When the (11-20) surface of GeAs4 (R-3m) is calculated with r2SCAN+rVV10, the work function is 4.44 eV.
We ran DFT-r2SCAN on La6Al14Sn18Ge2Sb19 (P-3m1) and found that its bulk modulus is 51 GPa.
We ran DFT-r2SCAN on AlBS3 (P63) and found that its mean linear thermal expansion at 300 K in the full quasi-harmonic approximation by r2SCAN is 6.2 10⁻⁶/K and its share of the positive part of the expansion at 300 K that modes with a negative Grüneisen parameter cancel, by r2SCAN is 30 %.
When the (100) surface of TlTaO3 (P21/c) is calculated with DFT-r2SCAN, the surface energy is 0.21 J/m².